1. alpha-uranium trioxide (No. 164): r2SCAN+U ρ 9.26 g/cm^3; vs observed: density = 8.34 g/cm³ (UO3(I), hexagonal, calculated from X-ray cell, X-ray diffraction)
2. trigonal CaEu4Br4F6 (No. 164): r2SCAN meta-GGA calculated smallest direct band-gap energy E_g,dir 0.84 eV